r²SCAN run on AuBa2GePd6 (No. 12) finished: ρ × λ (worst axis) = 35.9 ×10⁻¹⁶ Ω m²
r²SCAN run on Mg2S3Sc (No. 164) finished: ρ × λ (worst axis) = 195 ×10⁻¹⁶ Ω m²
r²SCAN run on CaIn3 (No. 139) finished: ρ × λ (worst axis) = 12.1 ×10⁻¹⁶ Ω m²
r²SCAN+rVV10 run on BiNNd2 (No. 129) finished: ρ × λ (worst axis) = 115 ×10⁻¹⁶ Ω m²
r²SCAN run on Au2IrY3 (No. 123) finished: ρ × λ (worst axis) = 15.7 ×10⁻¹⁶ Ω m²
r²SCAN run on Ir5NbTi6 (No. 71) finished: ρ × λ (worst axis) = 23.2 ×10⁻¹⁶ Ω m²
r²SCAN run on Ag7Se3Te (No. 8) finished: ρ × λ (worst axis) = 33.0 ×10⁻¹⁶ Ω m²
r²SCAN run on Ga7Pd2Sc3 (No. 65) finished: ρ × λ (worst axis) = 34.7 ×10⁻¹⁶ Ω m²